Compound	Symmetry	Method	Result
orthorhombic CoIr$_3$	Pmmm, No. 47	r²SCAN with spin–orbit coupling	orbital moments (spins along c, Co) 0.076 μB
monoclinic Mn(SCN)$_2$	C2/m, No. 12	r²SCAN with spin–orbit coupling	orbital moments (spins along [−0.45 0 1], Mn) 0.004 μB; orbital moments (spins along b, Mn) 0.001 μB
tetragonal GdTaO$_4$	I4$_1$/a, No. 88	r²SCAN with spin–orbit coupling	orbital moments (spins along c, Gd) 0.015 μB; orbital moments (spins along a, Gd) 0.014 μB
cubic NbMnFeGe	F-43m, No. 216	r²SCAN with spin–orbit coupling	orbital moments (spins along c, Mn) 0.024 μB; orbital moments (spins along c, Fe) 0.050 μB; orbital moments (spins along a, Mn) 0.014 μB; orbital moments (spins along a, Fe) 0.039 μB
rhombohedral YTa$_2$Fe$_9$	R-3m, No. 166	r²SCAN with spin–orbit coupling	orbital moments (spins along a, Y) -0.006 μB
orthorhombic MnCo$_3$Zn$_2$	Cmmm, No. 65	r²SCAN with spin–orbit coupling	orbital moments (spins along c, Mn) 0.015 μB; orbital moments (spins along b, Mn) 0.015 μB
MnV2Se4	C2/m	r²SCAN with spin–orbit coupling	orbital moments (spins along c, Mn) 0.018 μB; orbital moments (spins along c, V) -0.016 μB; orbital moments (spins along b, Mn) 0.015 μB
cubic MnIr$_7$	Fm-3m, No. 225	r²SCAN with spin–orbit coupling	orbital moments (spins along a, Mn) 0.072 μB
Co2 Ga2 Hf1 Ir2 Ti1	P-4m2	r²SCAN with spin–orbit coupling	orbital moments (spins along c, Co) 0.038 μB; orbital moments (spins along c, Ir) 0.023 μB; orbital moments (spins along a, Co) 0.037 μB; orbital moments (spins along a, Ir) 0.007 μB
tetragonal Sr$_4$Sb$_2$N	I4/mmm, No. 139	r²SCAN with spin–orbit coupling	orbital moments (spins along c, N) -0.023 μB
triclinic MgVP$_2$O$_7$	P-1, No. 2	r²SCAN with spin–orbit coupling	orbital moments (spins along [1 0.11 −0.63], V) -0.028 μB; orbital moments (spins along [−0.22 1 0.14], V) -0.028 μB
monoclinic LaV(PO$_4$)$_2$	C2/m, No. 12	r²SCAN with spin–orbit coupling	orbital moments (spins along [0.11 0 1], V) -0.038 μB
tetragonal FePdAl$_2$	P4/mmm, No. 123	r²SCAN with spin–orbit coupling	orbital moments (spins along c, Fe) 0.027 μB; orbital moments (spins along a, Fe) 0.028 μB
orthorhombic Ni$_2$RhZn	Cmmm, No. 65	r²SCAN with spin–orbit coupling	orbital moments (spins along b, Rh) 0.029 μB; orbital moments (spins along a, Rh) 0.021 μB
Rb2MnSe2	Ibam	r²SCAN with spin–orbit coupling	orbital moments (spins along a, Mn) 0.016 μB; orbital moments (spins along b, Mn) 0.016 μB
tetragonal FePd$_9$Ga$_2$	P4/mmm, No. 123	r²SCAN with spin–orbit coupling	orbital moments (spins along c, Fe) 0.056 μB; orbital moments (spins along a, Fe) 0.058 μB
orthorhombic MnFe$_2$Pt$_5$	Cmmm, No. 65	r²SCAN with spin–orbit coupling	orbital moments (spins along b, Mn) 0.036 μB; orbital moments (spins along b, Fe) 0.048 μB; orbital moments (spins along c, Mn) 0.039 μB; orbital moments (spins along c, Fe) 0.041 μB
monoclinic FeIr$_5$	P2/m, No. 10	r²SCAN with spin–orbit coupling	orbital moments (spins along [3 0 −1], Fe) 0.116 μB; orbital moments (spins along [203], Fe) 0.078 μB
FeRuAlSi	F-43m	r²SCAN with spin–orbit coupling	orbital moments (spins along [1 −1 1], Fe) 0.011 μB; orbital moments (spins along [110], Fe) 0.014 μB
YFeCoSi2	I-4m2	r²SCAN with spin–orbit coupling	orbital moments (spins along c, Fe) 0.023 μB; orbital moments (spins along c, Co) 0.033 μB; orbital moments (spins along a, Fe) 0.039 μB; orbital moments (spins along a, Co) 0.028 μB
tetragonal Pt$_2$FeAl	P4/mmm, No. 123	r²SCAN with spin–orbit coupling	orbital moments (spins along c, Pt) 0.041 μB; orbital moments (spins along c, Fe) 0.089 μB; orbital moments (spins along a, Pt) 0.038 μB; orbital moments (spins along a, Fe) 0.048 μB
orthorhombic ZrVAl	Imma, No. 74	r²SCAN with spin–orbit coupling	orbital moments (spins along b, Zr) -0.011 μB; orbital moments (spins along c, Zr) -0.009 μB
tetragonal Mn$_2$Ni$_9$In	P4/mmm, No. 123	r²SCAN with spin–orbit coupling	orbital moments (spins along c, Mn) 0.013 μB; orbital moments (spins along a, Mn) 0.013 μB
trigonal SrMgCo$_2$Ge$_2$	P-3m1, No. 164	r²SCAN with spin–orbit coupling	orbital moments (spins along [−0.08 −0.16 1], Co) 0.069 μB